ZrAg3RbSe4 [P-43m] by r2SCAN+rVV10 -> Rb 4p PDOS per atom integrated over occupied states 6.0, normalized first moment of the occupied Rb 4p projected density of states about the VBM -10.53 eV, Ag 4d PDOS per atom integrated over occupied states 9.8, normalized first moment of the occupied Ag 4d projected density of states about the VBM -3.29 eV, Zr 4d PDOS per atom integrated over occupied states 2.9, Se 4p PDOS per atom integrated over occupied states 4.8
CdNiZr [Cmcm] by DFT-r2SCAN -> Zr 4d PDOS per atom integrated over occupied states 3.3, barycentre of the filled part of the Zr 4d band referenced to the Fermi energy -2.31 eV, Ni 3d PDOS per atom integrated over occupied states 8.8, barycentre of the filled part of the Ni 3d band referenced to the Fermi energy -2.36 eV, Cd 4d PDOS per atom integrated over occupied states 10, barycentre of the filled part of the Cd 4d band referenced to the Fermi energy -9.22 eV
TiPd3Zn [C2/c] by DFT-r2SCAN -> Ti 3d PDOS per atom integrated over occupied states 2.8, barycentre of the filled part of the Ti 3d band referenced to the Fermi energy -2.32 eV, Pd 4d PDOS per atom integrated over occupied states 9.3, barycentre of the filled part of the Pd 4d band referenced to the Fermi energy -3.33 eV, Zn 3d PDOS per atom integrated over occupied states 10, barycentre of the filled part of the Zn 3d band referenced to the Fermi energy -7.26 eV
CoFe3 [P2/m] by DFT-r2SCAN -> Fe 3d PDOS per atom integrated over occupied states 6.8, barycentre of the filled part of the Fe 3d band referenced to the Fermi energy -2.50 eV, Co 3d PDOS per atom integrated over occupied states 7.7, barycentre of the filled part of the Co 3d band referenced to the Fermi energy -2.79 eV
CuPd8La3 [R3m] by DFT-r2SCAN -> Cu 3d PDOS per atom integrated over occupied states 9.8, barycentre of the filled part of the Cu 3d band referenced to the Fermi energy -2.21 eV
CoFeHfSc [P4mm] by DFT-r2SCAN -> Sc 3d PDOS per atom integrated over occupied states 1.9, barycentre of the filled part of the Sc 3d band referenced to the Fermi energy -1.81 eV, Hf 5d PDOS per atom integrated over occupied states 3.2, barycentre of the filled part of the Hf 5d band referenced to the Fermi energy -2.41 eV, Fe 3d PDOS per atom integrated over occupied states 7.0, barycentre of the filled part of the Fe 3d band referenced to the Fermi energy -1.42 eV
C12H6N4 [P-1] by r2SCAN+rVV10 -> C 2p PDOS per atom integrated over occupied states 2.7, normalized first moment of the occupied C 2p projected density of states about the VBM -4.78 eV, H 1s PDOS per atom integrated over occupied states 0.7, normalized first moment of the occupied H 1s projected density of states about the VBM -5.70 eV, N 2p PDOS per atom integrated over occupied states 3.6, normalized first moment of the occupied N 2p projected density of states about the VBM -2.79 eV
Bi4AuPd [I4/mcm] by r2SCAN+rVV10 -> Pd 4d PDOS per atom integrated over occupied states 9.4, barycentre of the filled part of the Pd 4d band referenced to the Fermi energy -2.89 eV, Au 5d PDOS per atom integrated over occupied states 9.7, barycentre of the filled part of the Au 5d band referenced to the Fermi energy -4.63 eV, Bi 6s PDOS per atom integrated over occupied states 1.9, barycentre of the filled part of the Bi 6s band referenced to the Fermi energy -10.82 eV
Pb2SBr2 [Cmcm] by r2SCAN+rVV10 -> Pb 6s PDOS per atom integrated over occupied states 2.0, normalized first moment of the occupied Pb 6s projected density of states about the VBM -6.98 eV, Pb 6p PDOS per atom integrated over occupied states 1.4, S 3p PDOS per atom integrated over occupied states 4.7, normalized first moment of the occupied S 3p projected density of states about the VBM -1.78 eV, Br 4p PDOS per atom integrated over occupied states 5.4
AlZn5Cu6 [Cmmm] by DFT-r2SCAN -> Cu 3d PDOS per atom integrated over occupied states 9.8, barycentre of the filled part of the Cu 3d band referenced to the Fermi energy -3.59 eV, Zn 3d PDOS per atom integrated over occupied states 10, barycentre of the filled part of the Zn 3d band referenced to the Fermi energy -7.81 eV, Al 3p PDOS per atom integrated over occupied states 3.2, barycentre of the filled part of the Al 3p band referenced to the Fermi energy -4.11 eV
Pd3AuBi2Sb6 [R-3] by DFT-r2SCAN -> Pd 4d PDOS per atom integrated over occupied states 9.2, barycentre of the filled part of the Pd 4d band referenced to the Fermi energy -3.81 eV, Au 5d PDOS per atom integrated over occupied states 9.5, barycentre of the filled part of the Au 5d band referenced to the Fermi energy -5.39 eV, Bi 6s PDOS per atom integrated over occupied states 1.8, barycentre of the filled part of the Bi 6s band referenced to the Fermi energy -11.02 eV
Ag3Pt [R-3m] by DFT-r2SCAN -> Pt 5d PDOS per atom integrated over occupied states 9.1, barycentre of the filled part of the Pt 5d band referenced to the Fermi energy -2.76 eV, Ag 4d PDOS per atom integrated over occupied states 9.9, barycentre of the filled part of the Ag 4d band referenced to the Fermi energy -4.76 eV
Ag2ICl4 [C2/m] by r2SCAN+rVV10 -> Ag 4d PDOS per atom integrated over occupied states 9.7, barycentre of the filled part of the Ag 4d band referenced to the Fermi energy -2.44 eV, I 5p PDOS per atom integrated over occupied states 4.6, barycentre of the filled part of the I 5p band referenced to the Fermi energy -2.29 eV, Cl 3p PDOS per atom integrated over occupied states 5.5, barycentre of the filled part of the Cl 3p band referenced to the Fermi energy -2.78 eV
Cs2SbAs2 [Fmmm] by r2SCAN+rVV10 -> As 4s PDOS per atom integrated over occupied states 1.7, normalized first moment of the occupied As 4s projected density of states about the VBM -10.78 eV, As 4p PDOS per atom integrated over occupied states 3.8, normalized first moment of the occupied As 4p projected density of states about the VBM -2.72 eV
InTi [Pnma] by DFT-r2SCAN -> Ti 3d PDOS per atom integrated over occupied states 2.9, barycentre of the filled part of the Ti 3d band referenced to the Fermi energy -1.34 eV, In 5s PDOS per atom integrated over occupied states 1.1, barycentre of the filled part of the In 5s band referenced to the Fermi energy -6.09 eV, In 5p PDOS per atom integrated over occupied states 2.4, barycentre of the filled part of the In 5p band referenced to the Fermi energy -3.01 eV
GaTlFr2Cl6 [Fm-3m] by r2SCAN+rVV10 -> Tl 6s PDOS per atom integrated over occupied states 1.9, normalized first moment of the occupied Tl 6s projected density of states about the VBM -3.08 eV, Tl 6p PDOS per atom integrated over occupied states 0.9, Ga 4s PDOS per atom integrated over occupied states 0.9, normalized first moment of the occupied Ga 4s projected density of states about the VBM -7.84 eV, Ga 4p PDOS per atom integrated over occupied states 1.6
SnMnLa2O6 [R-3] by r2SCAN+U -> Sn 5s PDOS per atom integrated over occupied states 0.6, normalized first moment of the occupied Sn 5s projected density of states about the VBM -7.99 eV, Sn 5p PDOS per atom integrated over occupied states 0.8, normalized first moment of the occupied Sn 5p projected density of states about the VBM -5.45 eV, O 2p PDOS per atom integrated over occupied states 5.0, normalized first moment of the occupied O 2p projected density of states about the VBM -3.71 eV
Y4CTe2 [C2/m] by r2SCAN+rVV10 -> Y 4d PDOS per atom integrated over occupied states 2.1, C 2p PDOS per atom integrated over occupied states 3.3, barycentre of the filled part of the C 2p band referenced to the Fermi energy -2.14 eV, Te 5s PDOS per atom integrated over occupied states 1.6, barycentre of the filled part of the Te 5s band referenced to the Fermi energy -12.30 eV, Te 5p PDOS per atom integrated over occupied states 4.5
Pb3Se2S [Immm] by r2SCAN+rVV10 -> Pb 6s PDOS per atom integrated over occupied states 1.9, normalized first moment of the occupied Pb 6s projected density of states about the VBM -7.56 eV, Pb 6p PDOS per atom integrated over occupied states 1.6, Se 4p PDOS per atom integrated over occupied states 4.6, normalized first moment of the occupied Se 4p projected density of states about the VBM -2.53 eV, S 3p PDOS per atom integrated over occupied states 4.7
Pd4EuK [F-43m] by DFT-r2SCAN -> Pd 4d PDOS per atom integrated over occupied states 9.4, barycentre of the filled part of the Pd 4d band referenced to the Fermi energy -2.38 eV
Y6CN2S2 [C2/m] by DFT-r2SCAN -> Y 4d PDOS per atom integrated over occupied states 1.8, barycentre of the filled part of the Y 4d band referenced to the Fermi energy -2.91 eV, C 2p PDOS per atom integrated over occupied states 3.4, barycentre of the filled part of the C 2p band referenced to the Fermi energy -2.05 eV, N 2p PDOS per atom integrated over occupied states 4.2, barycentre of the filled part of the N 2p band referenced to the Fermi energy -3.47 eV
Zr6B2CS3 [C2/m] by DFT-r2SCAN -> S 3p PDOS per atom integrated over occupied states 4.7, barycentre of the filled part of the S 3p band referenced to the Fermi energy -5.14 eV
bertrandite (Be4Si2O9H2) by DFT-r2SCAN -> H 1s PDOS per atom integrated over occupied states 0.3, normalized first moment of the occupied H 1s projected density of states about the VBM -5.21 eV, Si 3p PDOS per atom integrated over occupied states 0.9, normalized first moment of the occupied Si 3p projected density of states about the VBM -4.25 eV, O 2p PDOS per atom integrated over occupied states 5.1, normalized first moment of the occupied O 2p projected density of states about the VBM -2.69 eV
AlNi3Sc2 [P6_3/mmc] by DFT-r2SCAN -> Sc 3d PDOS per atom integrated over occupied states 1.9, barycentre of the filled part of the Sc 3d band referenced to the Fermi energy -2.16 eV, Ni 3d PDOS per atom integrated over occupied states 8.8, barycentre of the filled part of the Ni 3d band referenced to the Fermi energy -2.18 eV, Al 3p PDOS per atom integrated over occupied states 2.7, barycentre of the filled part of the Al 3p band referenced to the Fermi energy -3.12 eV